Relaxed structures from a DFT study of Ga on Ag's site at the 1/2⟨110⟩ edge dislocation in Ag (Fm-3m)

They can include metastable forms and reference structures, such as a clean host or a free molecule. Learned potentials proposed many of the starting structures, and made any amorphous part.

The defect in the dipole's cell (Ag743Ga), relaxed in PBEsol with the first 502 atoms held:
744
Lattice="44.7243 0 0 0.0742 28.0606 2.4825 0 0 9.93" pbc="T T T"
Ag 17.828 1.309 0.727
Ag 14.84 1.382 0.706
Ag 21.371 8.113 0.733
Ag 26.768 0.944 0.816
Ag 29.738 0.881 0.825
Ag 32.713 0.858 0.827
Ag 35.686 0.871 0.828
Ag 38.652 0.923 0.821
Ag 41.619 1.02 0.801
Ag 23.794 1.052 0.793
Ag 20.813 1.187 0.76
Ag 2.205 8.219 0.763
Ag 18.615 8.267 0.823
Ag 4.942 8.344 0.886
Ag 15.89 8.344 0.969
Ag 7.666 8.354 1.034
Ag 10.408 8.318 1.119
Ag 13.159 8.323 1.093
Ag 7.291 3.689 1.427
Ag 10.323 3.689 1.405
Ag 13.361 3.683 1.412
Ag 16.388 3.652 1.448
Ag 22.384 3.413 1.539
Ag 1.283 3.509 1.516
Ag 19.396 3.549 1.497
Ag 4.277 3.631 1.471
Ag 28.517 10.221 1.529
Ag 31.339 10.193 1.513
Ag 34.165 10.188 1.512
Ag 36.99 10.206 1.524
Ag 39.812 10.262 1.542
Ag 28.304 3.215 1.581
Ag 31.247 3.175 1.585
Ag 34.188 3.17 1.587
Ag 37.128 3.201 1.586
Ag 25.353 3.294 1.567
Ag 40.073 3.27 1.574
Ag 43.03 3.377 1.551
Ag 25.702 10.288 1.553
Ag 22.903 10.407 1.585
Ag 42.62 10.367 1.566
Ag 20.121 10.562 1.635
Ag 39.712 17.345 1.584
Ag 25.831 17.373 1.585
Ag 17.342 10.686 1.708
Ag 23.053 17.515 1.652
Ag 20.268 17.665 1.696
Ag 17.464 17.769 1.726
Ag 14.562 10.723 1.789
Ag 8.808 5.973 2.09
Ag 11.844 5.965 2.076
Ag 14.892 5.957 2.115
Ag 32.773 19.72 2.148
Ag 17.975 5.896 2.209
Ag 5.738 5.956 2.161
Ag 30.025 19.703 2.204
Ag 35.52 19.691 2.205
Ag 41.464 5.625 2.344
Ag 23.972 5.651 2.331
Ag 44.409 5.737 2.311
Ag 21.005 5.773 2.288
Ag 2.676 5.865 2.253
Ag 32.761 12.556 2.338
Ag 27.299 19.698 2.344
Ag 38.246 19.675 2.345
Ag 29.819 5.511 2.363
Ag 32.726 5.492 2.366
Ag 35.631 5.503 2.367
Ag 38.542 5.545 2.361
Ag 26.904 5.562 2.354
Ag 27.154 12.611 2.386
Ag 29.958 12.569 2.353
Ag 35.565 12.558 2.35
Ag 38.371 12.588 2.378
Ag 24.356 12.707 2.422
Ag 41.173 12.672 2.41
Ag 21.567 12.853 2.458
Ag 18.78 12.996 2.5
Ag 24.57 19.807 2.48
Ag 40.269 26.726 2.541
Ag 25.29 26.754 2.535
Ag 22.306 26.885 2.501
Ag 19.326 27.015 2.471
Ag 16.354 27.112 2.452
Ag 15.985 13.076 2.55
Ag 21.801 19.961 2.551
Ag 18.983 20.08 2.573
Ag 31.277 26.631 2.572
Ag 34.289 26.625 2.573
Ag 37.287 26.649 2.564
Ag 28.276 26.666 2.561
Ag 19.32 1.252 3.226
Ag 13.339 1.399 3.183
Ag 16.335 1.353 3.197
Ag 31.307 7.837 3.17
Ag 34.17 7.833 3.171
Ag 25.595 7.933 3.179
Ag 28.447 7.867 3.174
Ag 37.033 7.854 3.174
Ag 39.893 7.911 3.177
Ag 22.768 8.042 3.195
Ag 42.737 8.008 3.181
Ag 0.821 8.142 3.21
Ag 28.582 14.949 3.192
Ag 31.373 14.935 3.154
Ag 34.161 14.929 3.153
Ag 36.953 14.933 3.188
Ag 25.787 15.014 3.243
Ag 39.749 14.986 3.238
Ag 28.253 0.907 3.305
Ag 31.225 0.865 3.309
Ag 34.2 0.86 3.31
Ag 37.169 0.891 3.308
Ag 25.282 0.993 3.289
Ag 40.134 0.966 3.295
Ag 22.304 1.118 3.26
Ag 43.105 1.082 3.269
Ag 19.987 8.192 3.252
Ag 3.578 8.291 3.299
Ag 22.998 15.146 3.287
Ag 20.211 15.298 3.324
Ag 17.251 8.322 3.375
Ag 6.304 8.363 3.445
Ag 17.415 15.407 3.36
Ag 20.63 22.358 3.43
Ag 17.692 22.455 3.404
Ag 14.527 8.338 3.522
Ag 23.609 22.231 3.481
Ag 9.034 8.334 3.572
Ag 11.785 8.315 3.603
Ag 26.657 22.117 3.568
Ag 38.895 22.092 3.571
Ag 29.737 22.073 3.653
Ag 32.779 22.068 3.678
Ag 35.819 22.06 3.653
Ag 5.781 3.67 3.93
Ag 8.806 3.692 3.894
Ag 11.843 3.686 3.887
Ag 14.876 3.675 3.91
Ag 32.771 17.316 3.92
Ag 35.542 17.3 3.949
Ag 23.871 3.349 4.037
Ag 41.549 3.32 4.047
Ag 44.516 3.442 4.017
Ag 20.892 3.481 4.002
Ag 2.778 3.575 3.977
Ag 17.894 3.609 3.955
Ag 27.108 10.249 4.022
Ag 29.928 10.204 4.002
Ag 32.752 10.188 3.993
Ag 35.578 10.193 3.999
Ag 38.402 10.228 4.015
Ag 24.3 10.341 4.05
Ag 41.218 10.309 4.035
Ag 27.222 17.332 4.026
Ag 30.001 17.311 3.951
Ag 38.321 17.31 4.025
Ag 26.83 3.249 4.058
Ag 29.776 3.19 4.066
Ag 32.718 3.168 4.068
Ag 35.658 3.181 4.069
Ag 38.599 3.23 4.064
Ag 44.016 10.436 4.065
Ag 21.511 10.482 4.09
Ag 24.442 17.438 4.104
Ag 18.733 10.634 4.151
Ag 15.952 10.715 4.233
Ag 21.663 17.594 4.159
Ag 18.868 17.723 4.195
Ag 22.225 24.591 4.223
Ag 19.252 24.716 4.192
Ag 13.175 10.72 4.3
Ag 31.262 24.349 4.346
Ag 34.299 24.343 4.347
Ag 28.23 24.369 4.316
Ag 37.328 24.352 4.319
Ag 25.218 24.456 4.268
Ag 16.433 5.937 4.64
Ag 7.278 5.972 4.6
Ag 10.327 5.968 4.559
Ag 13.363 5.963 4.571
Ag 31.397 19.716 4.645
Ag 34.149 19.71 4.645
Ag 19.499 5.839 4.736
Ag 4.199 5.92 4.693
Ag 28.363 5.532 4.842
Ag 31.273 5.498 4.847
Ag 34.178 5.494 4.849
Ag 37.086 5.52 4.848
Ag 25.441 5.602 4.827
Ag 40.001 5.581 4.837
Ag 22.495 5.708 4.795
Ag 42.932 5.678 4.812
Ag 1.173 5.801 4.769
Ag 31.359 12.56 4.825
Ag 34.163 12.555 4.823
Ag 36.968 12.568 4.845
Ag 28.661 19.69 4.751
Ag 36.885 19.673 4.752
Ag 28.556 12.584 4.85
Ag 39.773 12.623 4.877
Ag 25.754 12.651 4.886
Ag 22.96 12.776 4.922
Ag 25.937 19.738 4.901
Ag 17.839 27.069 4.942
Ag 20.174 12.93 4.96
Ag 17.383 13.045 5.007
Ag 23.192 19.886 5.006
Ag 20.397 20.026 5.048
Ag 26.782 26.703 5.033
Ag 38.779 26.68 5.037
Ag 23.798 26.817 5.001
Ag 20.815 26.952 4.968
Ag 29.774 26.643 5.051
Ag 32.783 26.625 5.056
Ag 35.791 26.632 5.053
Ag 32.767 14.932 5.63
Ag 35.556 14.927 5.65
Ag 20.813 1.187 5.725
Ag 17.828 1.309 5.692
Ag 14.84 1.382 5.671
Ag 29.877 7.848 5.654
Ag 32.739 7.832 5.652
Ag 35.602 7.84 5.655
Ag 27.019 7.895 5.659
Ag 38.464 7.878 5.658
Ag 24.177 7.982 5.667
Ag 41.318 7.954 5.66
Ag 21.371 8.113 5.698
Ag 44.147 8.07 5.673
Ag 2.206 8.219 5.728
Ag 29.979 14.938 5.652
Ag 38.352 14.95 5.695
Ag 27.184 14.973 5.7
Ag 24.391 15.073 5.749
Ag 26.768 0.944 5.781
Ag 29.738 0.881 5.79
Ag 32.713 0.858 5.792
Ag 35.686 0.87 5.793
Ag 38.651 0.923 5.786
Ag 41.619 1.02 5.766
Ag 23.794 1.052 5.758
Ag 18.615 8.267 5.788
Ag 21.605 15.224 5.789
Ag 18.814 15.36 5.824
Ag 4.942 8.344 5.851
Ag 15.89 8.344 5.934
Ag 22.113 22.297 5.934
Ag 19.157 22.411 5.897
Ag 7.666 8.354 5.999
Ag 25.123 22.168 6.002
Ag 10.408 8.318 6.084
Ag 13.159 8.323 6.058
Ag 28.201 22.086 6.099
Ag 37.353 22.067 6.1
Ag 31.261 22.07 6.155
Ag 34.295 22.064 6.155
Ag 4.277 3.631 6.436
Ag 7.291 3.689 6.392
Ag 10.324 3.689 6.37
Ag 13.361 3.683 6.378
Ag 16.388 3.652 6.413
Ag 31.386 17.315 6.411
Ag 34.156 17.31 6.41
Ag 28.304 3.215 6.546
Ag 25.353 3.294 6.532
Ag 40.073 3.27 6.54
Ag 22.384 3.413 6.504
Ag 43.03 3.377 6.516
Ag 1.283 3.509 6.481
Ag 19.396 3.549 6.462
Ag 28.517 10.221 6.494
Ag 31.34 10.193 6.478
Ag 34.165 10.188 6.477
Ag 36.99 10.206 6.489
Ag 25.702 10.289 6.518
Ag 39.812 10.262 6.507
Ag 42.62 10.367 6.531
Ag 28.612 17.314 6.467
Ag 36.931 17.296 6.466
Ag 39.712 17.345 6.549
Ag 25.831 17.373 6.55
Ag 31.247 3.175 6.55
Ag 34.188 3.17 6.552
Ag 37.128 3.201 6.55
Ag 22.903 10.407 6.55
Ag 20.121 10.562 6.6
Ag 23.053 17.515 6.617
Ag 17.343 10.687 6.673
Ag 20.268 17.665 6.661
Ag 17.464 17.769 6.691
Ag 23.719 24.522 6.727
Ag 20.736 24.657 6.689
Ag 17.773 24.765 6.664
Ag 14.563 10.723 6.754
Ag 32.781 24.347 6.833
Ag 35.816 24.342 6.819
Ag 26.722 24.403 6.775
Ag 29.744 24.354 6.817
Ag 38.835 24.379 6.779
Ag 11.843 5.965 7.041
Ag 5.738 5.956 7.126
Ag 8.807 5.973 7.055
Ag 14.893 5.957 7.08
Ag 32.773 19.72 7.113
Ag 2.676 5.865 7.218
Ag 17.974 5.896 7.174
Ag 30.026 19.703 7.169
Ag 35.52 19.691 7.17
Ag 29.819 5.511 7.328
Ag 32.726 5.492 7.331
Ag 35.631 5.503 7.332
Ag 38.542 5.546 7.326
Ag 26.904 5.562 7.319
Ag 41.464 5.625 7.309
Ag 23.972 5.651 7.296
Ag 44.409 5.737 7.276
Ag 21.005 5.773 7.252
Ag 29.958 12.569 7.318
Ag 32.761 12.556 7.303
Ag 35.565 12.558 7.314
Ag 38.371 12.589 7.343
Ag 27.299 19.698 7.309
Ag 38.246 19.675 7.31
Ag 27.154 12.611 7.351
Ag 24.356 12.707 7.386
Ag 41.173 12.673 7.375
Ag 21.567 12.853 7.423
Ag 24.57 19.807 7.445
Ag 19.326 27.015 7.436
Ag 16.354 27.112 7.416
Ag 18.78 12.996 7.465
Ag 15.985 13.076 7.515
Ag 21.801 19.961 7.516
Ag 18.983 20.08 7.538
Ag 31.277 26.631 7.537
Ag 34.289 26.625 7.538
Ag 37.287 26.649 7.529
Ag 28.276 26.666 7.526
Ag 40.269 26.726 7.506
Ag 25.29 26.754 7.5
Ag 22.306 26.885 7.466
Ag 13.339 1.398 8.148
Ag 31.307 7.837 8.135
Ag 34.17 7.833 8.136
Ag 25.595 7.933 8.144
Ag 28.447 7.867 8.139
Ag 37.033 7.854 8.139
Ag 39.893 7.911 8.141
Ag 42.737 8.008 8.146
Ag 31.374 14.934 8.119
Ag 34.161 14.929 8.118
Ag 22.304 1.118 8.225
Ag 43.105 1.082 8.234
Ag 19.32 1.252 8.191
Ag 16.335 1.353 8.162
Ag 22.768 8.043 8.16
Ag 0.821 8.142 8.175
Ag 19.987 8.192 8.217
Ag 28.582 14.949 8.157
Ag 36.954 14.932 8.153
Ag 25.787 15.014 8.208
Ag 39.749 14.986 8.203
Ag 28.253 0.907 8.27
Ag 31.225 0.865 8.274
Ag 34.2 0.86 8.275
Ag 37.169 0.891 8.273
Ag 25.282 0.993 8.254
Ag 40.134 0.966 8.26
Ag 3.578 8.291 8.264
Ag 17.251 8.322 8.34
Ag 22.998 15.146 8.252
Ag 20.211 15.298 8.289
Ag 17.414 15.407 8.325
Ag 6.304 8.363 8.41
Ag 23.609 22.231 8.445
Ag 20.63 22.358 8.395
Ag 17.692 22.455 8.369
Ag 9.034 8.333 8.537
Ag 14.527 8.338 8.487
Ag 26.657 22.117 8.533
Ag 38.895 22.092 8.536
Ag 11.785 8.315 8.568
Ag 29.736 22.073 8.618
Ag 32.778 22.068 8.644
Ag 35.819 22.06 8.618
Ag 2.778 3.575 8.942
Ag 17.894 3.609 8.92
Ag 5.782 3.67 8.895
Ag 8.805 3.692 8.86
Ag 11.843 3.686 8.852
Ag 14.877 3.675 8.874
Ag 30 17.311 8.915
Ag 32.771 17.316 8.884
Ag 35.542 17.3 8.913
Ag 26.83 3.249 9.023
Ag 29.776 3.19 9.031
Ag 32.718 3.168 9.033
Ag 35.658 3.181 9.034
Ag 38.599 3.23 9.029
Ag 23.871 3.349 9.002
Ag 41.55 3.319 9.012
Ag 44.516 3.442 8.982
Ag 20.893 3.481 8.967
Ag 27.108 10.249 8.987
Ag 29.928 10.204 8.967
Ag 32.752 10.188 8.958
Ag 35.578 10.193 8.964
Ag 38.402 10.228 8.98
Ag 24.3 10.341 9.015
Ag 41.218 10.309 9
Ag 44.016 10.436 9.03
Ag 27.222 17.332 8.99
Ag 38.321 17.309 8.989
Ag 21.51 10.483 9.055
Ag 18.732 10.634 9.116
Ag 24.442 17.438 9.068
Ag 21.663 17.594 9.123
Ag 15.952 10.715 9.198
Ag 18.868 17.723 9.159
Ag 25.218 24.456 9.233
Ag 22.225 24.591 9.188
Ag 19.252 24.716 9.157
Ag 13.175 10.721 9.265
Ag 31.262 24.349 9.311
Ag 34.3 24.343 9.312
Ag 28.231 24.369 9.281
Ag 37.328 24.352 9.284
Ag 10.328 5.968 9.524
Ag 13.363 5.963 9.535
Ag 16.434 5.937 9.606
Ag 7.278 5.973 9.566
Ag 31.397 19.716 9.609
Ag 34.149 19.71 9.609
Ag 1.173 5.801 9.734
Ag 19.5 5.839 9.701
Ag 4.199 5.92 9.658
Ag 28.661 19.69 9.715
Ag 36.885 19.673 9.716
Ag 28.363 5.532 9.807
Ag 31.273 5.498 9.812
Ag 34.178 5.494 9.814
Ag 37.086 5.52 9.813
Ag 25.441 5.602 9.792
Ag 40.001 5.581 9.802
Ag 22.495 5.708 9.76
Ag 42.932 5.678 9.777
Ag 28.556 12.584 9.816
Ag 31.36 12.56 9.79
Ag 34.163 12.555 9.788
Ag 36.968 12.568 9.81
Ag 39.773 12.623 9.842
Ag 25.754 12.651 9.851
Ag 22.961 12.776 9.887
Ag 20.174 12.93 9.925
Ag 25.937 19.739 9.865
Ag 20.815 26.952 9.932
Ag 17.839 27.069 9.906
Ag 17.383 13.045 9.972
Ag 23.192 19.886 9.97
Ag 20.397 20.026 10.012
Ag 29.774 26.643 10.015
Ag 32.783 26.625 10.02
Ag 35.791 26.632 10.017
Ag 26.782 26.703 9.997
Ag 38.779 26.68 10.001
Ag 23.798 26.817 9.965
Ag 29.877 7.848 10.619
Ag 32.739 7.832 10.617
Ag 35.602 7.84 10.62
Ag 27.019 7.895 10.624
Ag 38.464 7.878 10.623
Ag 24.177 7.982 10.632
Ag 41.318 7.954 10.625
Ag 44.147 8.07 10.638
Ag 29.979 14.938 10.616
Ag 32.767 14.932 10.595
Ag 35.557 14.928 10.613
Ag 38.352 14.95 10.66
Ag 27.184 14.973 10.664
Ag 24.391 15.073 10.713
Ag 21.605 15.224 10.753
Ag 18.814 15.36 10.788
Ag 22.113 22.297 10.898
Ag 19.158 22.411 10.861
Ag 25.123 22.168 10.966
Ag 28.2 22.085 11.064
Ag 31.261 22.07 11.119
Ag 34.295 22.064 11.119
Ag 37.354 22.067 11.065
Ag 28.612 17.314 11.432
Ag 31.387 17.315 11.375
Ag 34.156 17.31 11.374
Ag 36.93 17.296 11.43
Ag 17.773 24.765 11.628
Ag 26.722 24.403 11.739
Ag 38.835 24.379 11.743
Ag 23.719 24.522 11.691
Ag 20.736 24.657 11.653
Ag 32.781 24.346 11.797
Ag 35.816 24.342 11.783
Ag 29.744 24.354 11.781
Ag 2.852 1.277 0.74
Ag 5.831 1.37 0.714
Ag 8.822 1.406 0.7
Ag 11.833 1.406 0.698
Ag 44.595 1.148 0.771
Ag 0.685 10.513 1.604
Ag 3.463 10.659 1.667
Ag 6.243 10.733 1.749
Ag 42.49 17.479 1.651
Ag 0.549 17.631 1.696
Ag 3.347 17.742 1.727
Ag 6.171 17.83 1.734
Ag 14.646 17.823 1.748
Ag 9.019 10.73 1.816
Ag 11.79 10.718 1.832
Ag 9.002 17.837 1.762
Ag 11.822 17.844 1.761
Ag 43.965 12.809 2.443
Ag 7.436 27.151 2.445
Ag 10.405 27.173 2.444
Ag 13.382 27.162 2.445
Ag 2.027 12.959 2.481
Ag 4.819 13.069 2.526
Ag 40.978 19.775 2.481
Ag 43.251 26.848 2.509
Ag 1.505 26.98 2.478
Ag 4.474 27.087 2.455
Ag 7.613 13.107 2.575
Ag 10.403 13.104 2.605
Ag 13.192 13.098 2.594
Ag 43.749 19.926 2.554
Ag 1.845 20.052 2.573
Ag 4.697 20.14 2.564
Ag 7.541 20.187 2.57
Ag 10.407 20.201 2.584
Ag 13.272 20.192 2.584
Ag 16.133 20.155 2.579
Ag 1.361 1.215 3.238
Ag 4.341 1.33 3.208
Ag 7.324 1.394 3.188
Ag 10.327 1.409 3.181
Ag 42.54 15.107 3.28
Ag 0.602 15.26 3.317
Ag 3.395 15.384 3.351
Ag 6.198 15.46 3.38
Ag 9.003 15.476 3.41
Ag 11.807 15.476 3.414
Ag 14.611 15.459 3.394
Ag 0.196 22.325 3.434
Ag 3.139 22.428 3.403
Ag 6.052 22.507 3.398
Ag 8.956 22.533 3.385
Ag 11.866 22.539 3.388
Ag 14.774 22.514 3.392
Ag 41.943 22.197 3.485
Ag 2.074 10.59 4.115
Ag 41.102 17.404 4.103
Ag 4.853 10.709 4.188
Ag 43.881 17.557 4.159
Ag 1.949 17.695 4.197
Ag 4.761 17.791 4.212
Ag 7.582 17.836 4.23
Ag 10.409 17.847 4.247
Ag 13.234 17.837 4.238
Ag 16.056 17.801 4.22
Ag 43.329 24.556 4.231
Ag 1.578 24.683 4.196
Ag 4.529 24.783 4.178
Ag 7.473 24.843 4.17
Ag 16.298 24.804 4.175
Ag 10.41 24.864 4.166
Ag 13.352 24.853 4.17
Ag 7.632 10.738 4.269
Ag 10.405 10.721 4.314
Ag 40.338 24.427 4.273
Ag 42.57 12.736 4.908
Ag 0.634 12.886 4.944
Ag 39.61 19.711 4.901
Ag 2.989 27.04 4.948
Ag 5.955 27.126 4.932
Ag 14.869 27.142 4.929
Ag 8.921 27.17 4.927
Ag 11.894 27.173 4.927
Ag 3.421 13.021 4.986
Ag 6.216 13.095 5.034
Ag 42.356 19.851 5.009
Ag 41.759 26.784 5.007
Ag 44.741 26.915 4.976
Ag 9.009 13.106 5.077
Ag 11.797 13.101 5.087
Ag 14.588 13.091 5.057
Ag 0.428 19.993 5.051
Ag 3.266 20.101 5.058
Ag 17.561 20.122 5.059
Ag 6.118 20.168 5.062
Ag 8.976 20.198 5.066
Ag 11.841 20.2 5.067
Ag 14.704 20.177 5.064
Ag 44.595 1.148 5.737
Ag 2.852 1.278 5.705
Ag 5.831 1.371 5.678
Ag 8.822 1.407 5.665
Ag 11.833 1.407 5.664
Ag 41.146 15.038 5.743
Ag 43.933 15.183 5.782
Ag 1.998 15.329 5.817
Ag 4.796 15.429 5.847
Ag 16.013 15.439 5.86
Ag 7.601 15.472 5.879
Ag 10.405 15.48 5.898
Ag 13.209 15.47 5.889
Ag 43.439 22.262 5.94
Ag 1.669 22.38 5.896
Ag 4.595 22.468 5.883
Ag 7.507 22.521 5.875
Ag 10.413 22.541 5.867
Ag 13.319 22.53 5.873
Ag 16.231 22.489 5.879
Ag 40.428 22.137 6.006
Ag 0.685 10.512 6.569
Ag 3.463 10.66 6.632
Ag 42.491 17.479 6.617
Ag 8.942 24.86 6.649
Ag 6.243 10.734 6.714
Ag 0.55 17.63 6.662
Ag 3.356 17.751 6.69
Ag 6.171 17.811 6.702
Ag 8.993 17.846 6.724
Ag 11.822 17.843 6.726
Ag 14.645 17.823 6.713
Ag 41.835 24.488 6.733
Ag 0.094 24.622 6.695
Ag 3.055 24.74 6.667
Ag 6.002 24.815 6.655
Ag 14.824 24.833 6.654
Ag 11.881 24.863 6.651
Ag 9.019 10.73 6.782
Ag 11.79 10.718 6.797
Ag 43.965 12.809 7.408
Ag 2.027 12.96 7.446
Ag 40.978 19.774 7.447
Ag 1.505 26.981 7.444
Ag 4.474 27.087 7.421
Ag 7.436 27.152 7.411
Ag 10.407 27.176 7.41
Ag 13.383 27.162 7.41
Ag 4.819 13.07 7.492
Ag 7.613 13.108 7.542
Ag 43.749 19.925 7.519
Ag 1.845 20.052 7.541
Ag 13.271 20.192 7.548
Ag 16.133 20.155 7.544
Ag 43.25 26.848 7.474
Ag 10.403 13.104 7.57
Ag 13.192 13.099 7.559
Ag 4.696 20.139 7.554
Ag 7.54 20.187 7.559
Ag 10.407 20.201 7.551
Ag 10.326 1.409 8.146
Ag 1.362 1.215 8.204
Ag 4.341 1.331 8.173
Ag 7.325 1.395 8.153
Ag 42.54 15.107 8.246
Ag 0.603 15.261 8.282
Ag 3.397 15.39 8.316
Ag 6.198 15.461 8.35
Ag 8.968 22.541 8.348
Ag 9.002 15.481 8.375
Ag 11.807 15.477 8.379
Ag 14.611 15.459 8.359
Ag 0.196 22.324 8.4
Ag 3.127 22.435 8.366
Ag 6.052 22.49 8.363
Ag 11.866 22.539 8.354
Ag 14.774 22.514 8.358
Ag 41.942 22.197 8.45
Ag 2.074 10.591 9.08
Ag 41.103 17.405 9.068
Ag 43.883 17.558 9.125
Ag 4.532 24.78 9.141
Ag 7.47 24.839 9.133
Ag 16.298 24.804 9.14
Ag 10.412 24.867 9.134
Ag 13.353 24.853 9.135
Ag 4.852 10.709 9.153
Ag 7.633 10.738 9.234
Ag 1.954 17.698 9.159
Ag 4.768 17.802 9.186
Ag 7.578 17.845 9.203
Ag 10.405 17.848 9.208
Ag 13.232 17.837 9.204
Ag 16.055 17.801 9.185
Ag 40.338 24.427 9.238
Ag 43.329 24.555 9.195
Ag 1.576 24.686 9.163
Ag 10.405 10.722 9.279
Ag 42.57 12.736 9.873
Ag 0.633 12.886 9.908
Ag 39.611 19.71 9.866
Ag 44.739 26.916 9.941
Ag 2.991 27.038 9.913
Ag 5.954 27.128 9.895
Ag 14.869 27.142 9.894
Ag 8.919 27.168 9.891
Ag 11.895 27.173 9.893
Ag 3.422 13.023 9.95
Ag 6.216 13.093 10
Ag 9.008 13.108 10.042
Ag 14.588 13.092 10.022
Ag 42.358 19.851 9.974
Ag 0.433 19.993 10.016
Ag 3.281 20.101 10.024
Ag 17.56 20.122 10.024
Ga 6.119 20.17 10.025
Ag 8.963 20.197 10.03
Ag 11.837 20.2 10.032
Ag 14.703 20.177 10.029
Ag 41.76 26.784 9.972
Ag 11.798 13.101 10.051
Ag 41.146 15.038 10.707
Ag 43.933 15.184 10.747
Ag 1.997 15.328 10.781
Ag 4.797 15.432 10.813
Ag 16.013 15.439 10.825
Ag 7.6 15.476 10.844
Ag 4.602 22.461 10.839
Ag 7.494 22.504 10.828
Ag 10.408 22.538 10.836
Ag 13.317 22.53 10.837
Ag 16.231 22.489 10.844
Ag 10.406 15.477 10.862
Ag 13.209 15.47 10.854
Ag 43.442 22.262 10.903
Ag 1.674 22.379 10.866
Ag 40.43 22.137 10.971
Ag 3.059 24.735 11.631
Ag 6.002 24.814 11.615
Ag 14.824 24.833 11.619
Ag 8.937 24.852 11.612
Ag 11.881 24.861 11.616
Ag 41.836 24.488 11.698
Ag 0.095 24.621 11.66
